- Pt5SnP (platinum tin phosphide) (P4/mmm), (1 0 1) slab, Pt-terminated, with Pt and Pt beneath: DFT (r2SCAN) work function φ 4.71 eV
- ScCoGe (scandium cobalt germanide) (Pnma), (1 0 0) slab, Sc-terminated, with Co beneath: DFT (r2SCAN) work function φ 2.75 eV